First-principles data

## amorphous In-Ga-Zn oxide (In:Ga:Zn = 5:1:3), In atom (bonded to 5 O; 3.79 Å from the defect) at interstitial H (charge +1; as a hydroxyl; nearest metals Ga at 2.5 Å, In at 2.6 Å, In at 2.6 Å, In at 2.9 Å and In at 3.1 Å)
HSE06 on r2SCAN geometries results
remark: such values missed their lab check, which had only other elements; a learned potential made the glass
quadrupole coupling C_Q of ¹¹⁵In: 341 MHz

## amorphous In-Ga-O with In:Ga = 1:1, In atom (bonded to 4 O; to 5 O without the defect; 3.89 Å from the defect) at an O vacancy with one H 3.3 Å away (charge -1; as H on metal; the missing O was bonded to 1 In and 2 Ga; the metals nearest to the vacant site are In at 1.5 Å, Ga at 1.7 Å, Ga at 2.7 Å, Ga at 3.5 Å and In at 3.7 Å)
r2SCAN results
remark: such values missed their lab check, which had only other elements; a learned potential made the glass; metals trap two of the electrons, and in HSE06 such forms are almost never as stable as charge +1
quadrupole coupling C_Q of ¹¹⁵In: 267 MHz
field-gradient asymmetry η: 0.41

## amorphous In-Zn oxide (In:Zn = 5:1), In atom (bonded to 5 O; 3.91 Å from the defect) at interstitial H (charge -1; as a hydroxyl; nearest metals Zn at 2.2 Å, In at 2.3 Å, In at 2.6 Å, In at 2.8 Å and In at 3.4 Å)
LAK on r2SCAN geometries results
remark: such values missed their lab check, which had only other elements; a learned potential made the glass; it may ionize in a larger cell; metals trap two of the electrons, and in HSE06 such forms are almost never as stable as charge +1
quadrupole coupling C_Q of ¹¹⁵In: -133 MHz

## amorphous In-Ga-O with In:Ga = 3:1, In atom (bonded to 5 O at 2.09 to 2.17 Å), non-defective cell, melt-quench realization 7
HSE06 on r2SCAN geometries results
remark: such values missed their lab check, which had only other elements; a learned potential made the glass
quadrupole coupling C_Q of ¹¹⁵In: 195 MHz

## amorphous InGaZnO_x (In/Ga/Zn molar ratio 10/1/1), In atom (bonded to 5 O; 3.57 Å from the defect) at interstitial H (charge -1; as a hydroxyl; nearest metals In at 2.6 Å, In at 2.6 Å, In at 2.7 Å, In at 2.8 Å and In at 3.1 Å)
r2SCAN results
remark: such values missed their lab check, which had only other elements; a learned potential made the glass; it may ionize in a larger cell; metals trap two of the electrons, and in HSE06 such forms are almost never as stable as charge +1
quadrupole coupling C_Q of ¹¹⁵In: 202 MHz
field-gradient asymmetry η: 0.84

## amorphous In-Zn oxide (In:Zn = 1:2), In atom (bonded to 4 O; to 5 O without the defect; 1.81 Å from the defect) at an O vacancy (charge 0; the missing O was bonded to 2 In and 1 Zn; nearest metals Zn at 1.6 Å, In at 1.7 Å, In at 1.8 Å, In at 3.3 Å and Zn at 3.6 Å)
LAK on r2SCAN geometries results
remark: such values missed their lab check, which had only other elements; a learned potential made the glass
quadrupole coupling C_Q of ¹¹⁵In: -105 MHz

## amorphous In2O3, In atom (bonded to 6 O; 3.37 Å from the defect) at interstitial H (charge +1; as a hydroxyl; nearest metals In at 2.5 Å, In at 2.6 Å, In at 2.6 Å, In at 3.0 Å and In at 3.4 Å)
LAK on r2SCAN geometries results
remark: such values missed their lab check, which had only other elements; a learned potential made the glass; the sign means little, as η is near 1
quadrupole coupling C_Q of ¹¹⁵In: 122 MHz

## amorphous In-Zn oxide (In:Zn = 2:1), In atom (bonded to 5 O at 2.09 to 2.22 Å), defect-free, quenched sample 7
HSE06 on r2SCAN geometries results
remark: such values missed their lab check, which had only other elements; a learned potential made the glass; the sign means little, as η is near 1
quadrupole coupling C_Q of ¹¹⁵In: 166 MHz

## amorphous In-Ga-O with In:Ga = 2:1, In atom (bonded to 6 O at 2.06 to 2.42 Å), non-defective cell, melt-quench realization 4
HSE06 on r2SCAN geometries results
remark: such values missed their lab check, which had only other elements; a learned potential made the glass; the sign means little, as η is near 1
quadrupole coupling C_Q of ¹¹⁵In: -259 MHz

## amorphous InGaZnO_x (In/Ga/Zn molar ratio 2/1/2), In atom (bonded to 6 O; 3.56 Å from the defect) at an O vacancy holding one H (charge -1; as H on metal; the missing O was bonded to 2 In and 1 Ga; nearest metals Ga at 1.6 Å, In at 1.6 Å, In at 2.8 Å, Ga at 3.2 Å and Zn at 3.5 Å)
LAK on r2SCAN geometries results
remark: such values missed their lab check, which had only other elements; a learned potential made the glass; it may ionize in a larger cell; metals trap two of the electrons, and in HSE06 such forms are almost never as stable as charge +1
quadrupole coupling C_Q of ¹¹⁵In: 203 MHz

## amorphous In-Ga oxide (In:Ga = 1:2), In atom (bonded to 5 O; to 6 O without the defect; 2.58 Å from the defect) at an O vacancy (charge 0; the missing O was bonded to 2 In and 2 Ga; nearest metals In at 1.8 Å, Ga at 2.1 Å, Ga at 2.1 Å, In at 2.6 Å and Ga at 3.3 Å)
LAK on r2SCAN geometries results
remark: such values missed their lab check, which had only other elements; a learned potential made the glass
quadrupole coupling C_Q of ¹¹⁵In: 324 MHz

## amorphous InGaZnO_x (In/Ga/Zn molar ratio 2/3/1), In atom (bonded to 6 O; 2.86 Å from the defect) at interstitial H (charge -1; as a hydroxyl; nearest metals In at 2.6 Å, Ga at 2.8 Å, In at 2.9 Å, Ga at 3.0 Å and In at 3.1 Å)
LAK on r2SCAN geometries results
remark: such values missed their lab check, which had only other elements; a learned potential made the glass; metals trap two of the electrons, and in HSE06 such forms are almost never as stable as charge +1; includes a lasting rearrangement of the glass
quadrupole coupling C_Q of ¹¹⁵In: 229 MHz

## amorphous InGaZnO_x (In/Ga/Zn molar ratio 2/1/3), In atom (bonded to 6 O; 3.98 Å from the defect) at an O vacancy (charge +2; the missing O was bonded to 3 In and 1 Ga; nearest metals In at 2.2 Å, In at 2.3 Å, In at 2.5 Å, Ga at 2.6 Å and Ga at 3.1 Å)
HSE06 on r2SCAN geometries results
remark: such values missed their lab check, which had only other elements; a learned potential made the glass
quadrupole coupling C_Q of ¹¹⁵In: 206 MHz

## amorphous InGaZnO_x (In/Ga/Zn molar ratio 3/2/1), In atom (bonded to 4 O at 2.04 to 2.13 Å), non-defective cell, melt-quench realization 5
HSE06 on r2SCAN geometries results
remark: such values missed their lab check, which had only other elements; a learned potential made the glass
quadrupole coupling C_Q of ¹¹⁵In: 277 MHz

## amorphous InGaZnO_x (In/Ga/Zn molar ratio 1/4/1), In atom (with a share of the trapped electrons; neighbours O at 2.10, 2.14, 2.25, 2.34 and 2.59 Å; nearest metal Ga at 2.91 Å; 1.86 Å from the defect) at an O vacancy with one H 2.6 Å away (charge -1; as H on metal; the missing O was bonded to 1 In and 2 Ga; the metals nearest to the vacant site are Ga at 1.4 Å, In at 1.9 Å, Ga at 2.1 Å, Zn at 3.1 Å and Ga at 3.4 Å)
r2SCAN results
remark: such values missed their lab check, which had only other elements; a learned potential made the glass; metals trap two of the electrons, and in HSE06 such forms are almost never as stable as charge +1
quadrupole coupling C_Q of ¹¹⁵In: -182 MHz
field-gradient asymmetry η: 0.54

## amorphous InGaZnO_x (In/Ga/Zn molar ratio 1/1/2), In atom (bonded to 5 O; to 4 O without the defect; 3.84 Å from the defect) at interstitial H (charge -1; as a hydroxyl; nearest metals Zn at 2.5 Å, Zn at 2.5 Å, Zn at 2.7 Å, Ga at 2.8 Å and In at 3.1 Å)
r2SCAN results
remark: such values missed their lab check, which had only other elements; a learned potential made the glass; it may ionize in a larger cell; metals trap two of the electrons, and in HSE06 such forms are almost never as stable as charge +1; includes a lasting rearrangement of the glass
quadrupole coupling C_Q of ¹¹⁵In: -384 MHz
field-gradient asymmetry η: 0.51

## amorphous In-Zn oxide (In:Zn = 1:1), In atom (bonded to 5 O; 2.60 Å from the defect) at an O vacancy holding one H (charge +1; as H on metal; the missing O was bonded to 3 In; nearest metals In at 1.9 Å, In at 2.3 Å, In at 2.6 Å, Zn at 3.3 Å and Zn at 3.3 Å)
r2SCAN results
remark: such values missed their lab check, which had only other elements; a learned potential made the glass; includes a lasting rearrangement of the glass
quadrupole coupling C_Q of ¹¹⁵In: 351 MHz
field-gradient asymmetry η: 0.46

## amorphous InGaZnO4 (cooled at 3 K/ps), In atom (bonded to 5 O; to 4 O without the defect; 3.42 Å from the defect) at an O vacancy (charge +2; the missing O was bonded to 2 Ga and 2 Zn; nearest metals Ga at 2.1 Å, Zn at 2.2 Å, Zn at 2.3 Å, Ga at 2.4 Å and In at 3.4 Å)
LAK on r2SCAN geometries results
remark: such values missed their lab check, which had only other elements; a learned potential made the glass
quadrupole coupling C_Q of ¹¹⁵In: -249 MHz

## amorphous InGaZnO_x (In/Ga/Zn molar ratio 3/1/1), In atom (neighbours O at 2.07, 2.08, 2.10, 2.13 and 2.23 Å; nearest metal Zn at 3.05 Å; 2.74 Å from the defect) at interstitial H (charge +1; as a hydroxyl; nearest metals In at 2.6 Å, Ga at 2.7 Å, In at 2.7 Å, In at 2.9 Å and In at 3.0 Å)
HSE06 on r2SCAN geometries results
remark: such values missed their lab check, which had only other elements; a learned potential made the glass
quadrupole coupling C_Q of ¹¹⁵In: -244 MHz
field-gradient asymmetry η: 0.65

## amorphous InGaZnO_x (In/Ga/Zn molar ratio 2/1/1), In atom (bonded to 5 O; 3.57 Å from the defect) at an O vacancy with one H 2.6 Å away (charge -1; as H on metal; the missing O was bonded to 1 In, 1 Ga and 2 Zn; the metals nearest to the vacant site are Ga at 1.6 Å, In at 1.7 Å, Zn at 2.2 Å, Zn at 2.3 Å and Zn at 3.6 Å)
HSE06 on r2SCAN geometries results
remark: such values missed their lab check, which had only other elements; a learned potential made the glass; metals trap two of the electrons, and in HSE06 such forms are almost never as stable as charge +1; the sign means little, as η is near 1
quadrupole coupling C_Q of ¹¹⁵In: -297 MHz

## amorphous InGaZnO_x (In/Ga/Zn molar ratio 5/1/6), In atom (bonded to 5 O at 2.09 to 2.29 Å), non-defective cell, melt-quench realization 6
r2SCAN results
remark: such values missed their lab check, which had only other elements; a learned potential made the glass
quadrupole coupling C_Q of ¹¹⁵In: 207 MHz
field-gradient asymmetry η: 0.51